Pca2₁ HfO2 with Y on 12.5% and W on 6.25% of the cation sites, zero pressure, single Hf26Y4W2O64 SQS realization, uniform (no nucleation or domain walls) switching through the tetragonal phase
functional: r2SCAN+rVV10
transition-state cell volume normalized per cation site: 34.18 Å³
calculated bandgap (at the transition state): 2.91 eV

amorphous gallium-zinc oxide (1:5 Ga:Zn), Zn atom (bonded to 4 O; 3.61 Å from the defect) at an O vacancy with one H 2.5 Å away (charge -1; as H on metal; the missing O was bonded to 1 Ga and 3 Zn; the metals nearest to the vacant site are Ga at 1.6 Å, Zn at 1.6 Å, Zn at 1.7 Å, Zn at 2.5 Å and Ga at 3.2 Å)
functional: LAK on r2SCAN geometries
remark: such values missed their lab check; a learned potential made the glass; metals trap two of the electrons, and in HSE06 such forms are almost never as stable as charge +1
electric quadrupole interaction constant C_Q(⁶⁷Zn): -22.3 MHz

Gd,F-codoped polar orthorhombic Hf0.5Zr0.5O2 (Pca2₁) with Gd on 12.5% of cation sites and F on 6.25% of anion sites, fully relaxed Hf14Zr14Gd4O60F4 supercell, one special quasi-random structure
functional: DFT (PBEsol)
remark: not checked against measurements
a: 5.281 Å
lattice parameter b: 5.085 Å
c lattice parameter: 5.121 Å

α-cristobalite SiO2(101) at a hydroxyl coverage of 4.9 nm⁻² (one OH per silanol Si), reaction O-H* + [Cu(iPr-amd)]2 → O-Cu2(iPr-amd)* + HiPr-amd (first ligand exchange; iPr-amd = N,N'-diisopropylacetamidinato), calculated in a cell of 1.63 square nanometers
functional: r2SCAN+rVV10
change in zero-point energy from the adsorbed initial state to the transition state: -0.10 eV
zero-point energy of the transition state relative to that of the isolated reactants: -0.10 eV
change in zero-point energy upon adsorption, before any reaction: 0.00 eV
vibrational zero-point energy of the separated products relative to the separated reactants: 0.02 eV

H3PO4-assisted hydrolysis of the Si–N bond of Si(NH2)2-NH in the Si(NH2)2NH(SiH2NH)3 ring (a silicon nitride cluster model) in aqueous solution, plus 3 explicit H2O, etchant conc. 1 M, proceeding associatively
functional: r2SCAN-D4/SMD//B3LYP-D4
remark: this method missed its lab check
complexation free energy at 25 °C (reactant complex minus separated reactants): -12.2 kJ mol⁻¹
free energy of the Si–O bond-forming transition state TS1 relative to the isolated reactants at 25 °C: 19.0 kJ mol⁻¹
relative free energy ΔG of the adduct IM1 at 25 °C (separated reactants taken as zero): -35.1 kJ mol⁻¹
G_rel of the 2nd TS (2 H transfers, T = 25 °C, zero at isolated reactants): -29.9 kJ mol⁻¹
free energy of intermediate 2 (an adduct) with respect to the isolated reactants at 25 °C: -55.3 kJ mol⁻¹
free energy of the Si–O bond-forming transition state TS3 relative to the isolated reactants at 25 °C: -8.4 kJ mol⁻¹

the aqueous cleavage of the Si-O bond of SiF3-OSiH3 (a cluster model of SiO2) by HF, 6 further explicit waters, etchant at 1 mol/L, associative path
functional: ωB97M-V/C-PCM//B3LYP-D4
remark: this method missed its lab check; in ωB97M-V/SMD it lies below a neighboring minimum, so is no barrier from that side
free energy of the third activated complex (H transfer) relative to the sum of the individual reactant free energies at 25 °C: 3.7 kJ mol⁻¹

freestanding HfO2 membrane with (101) faces and 6 cation layers, derived from the tetragonal P42/nmc polymorph, bare slab with 1 Ba replacing Hf in the second cation layer and 1 oxygen vacancy per 45 Å² in-plane cell, indices in the 3.6 × 3.6 × 5.2 Å basis
functional: r2SCAN on r2SCAN+rVV10 geometries
remark: the same calculation in r2SCAN+rVV10 missed its lab check; the doped film is only metastable; includes the doped film's leaving its phase with the dopants in the middle
ΔE_seg(Ba) relative to the central layer, negative favors segregation: 0.190 eV per Ba

baddeleyite-type hafnium oxide, Si–Ta complex (Si_Hf–Ta_Hf), charge -1, atom: Ta with 7 O at 1.98 to 2.25 Å, part of the defect
functional: PBEsol ΔSCF on r2SCAN geometries
remark: such values missed their lab check, which had only other elements; the frozen core may make Ta's shifts 10 to 20% too large; less sure, as charge may have moved towards the hole
Ta 4f core-level shift with respect to Ta_Hf in the +1 charge state: -1.44 eV

hydroxylated α-Al2O3(0001), with 15.3 bridging OH per nm², O atom (in C4H10AlO4; bonded to O and Al) of the adsorbed product of the step O-AlMe(OiPr)* + O3 → O-Al(OiPr)(OOOMe)* (earlier: AlMe2(OiPr) monomer binds at O-H and loses Me as CH4), coverage 0.73 per nm²
functional: r2SCAN on r2SCAN+rVV10 geometries
remark: the product may have lower forms
ground-state Bader charge of O: -0.73 e
Bader charge on core-ionised O, counting the hole's positive charge: -0.38 e
increase in the adsorbate's Bader electron population with the core hole (an overestimate of the charge transfer): 0.11

Ge(111) with one Br on each top Ge atom, etch step (*Ge)2GeBr2 + F(g) → (*Ge)GeBr2F + *Ge• (F• breaking the Ge-Ge back bond; once the site has reacted with 1 Br2), simulation cell with a 1.25 nm² cross-section parallel to the surface
functional: rev-vdW-DF2//r2SCAN+rVV10
remark: not checked against measurements; an adsorbed atom starts beneath the surface; includes the strain of a crowded layer; other bonds change too
energy change from the separated reactants to the product: -5.30 eV

Al2O3 on Si(001), Si dangling bond (backed by two Si and one O) (charge +1; 0.1 Å into the Si from the interface; nearest its centre are Si at 0.0 Å, O at 1.7 Å and O at 1.8 Å) in a stack
functional: PBEsol on HSE06 geometries
remark: atoms' shifts narrowly missed their lab check; one small model of the interface
initial-state shift in the 2p binding energy of one silicon atom caused by the defect centered 0.0 Å away: 2.01 eV
initial-state shift in the 1s binding energy of one oxygen atom caused by the defect centered 1.7 Å away: 1.09 eV
initial-state shift in the 1s binding energy of one oxygen atom caused by the defect centered 1.8 Å away: 2.70 eV
initial-state Si 2p core-level shift (CLS) in binding energy due to the defect for a single atom at 2.4 Å from its centre (lower in value of 2 inequivalent sites there): 0.47 eV
defect-induced Si 2p BE shift without final-state effects (one atom 2.4 Å from the defect center, higher signed value of the 2 site types there): 0.70 eV
initial-state shift in the 2p binding energy of one aluminum atom caused by the defect centered 2.7 Å away: 1.32 eV

GaN(10-10), with one NH2 on each top Ga and one H on each top N, band of the antisymmetric Ga-N stretch of NH bonded to three Ga (mixed with the Ga-N stretch of NH2 bonded to Ga; 11 modes per cell), 1.0 nm² cell
functional: r2SCAN+rVV10
remark: less sure, as it couples to atoms that were held
intensity-weighted harmonic frequency ΣI_iω_i/ΣI_i: 589 cm^-1
harmonic wavenumber ν̃ of the deuterated analogue (D instead of H): 555 cm^-1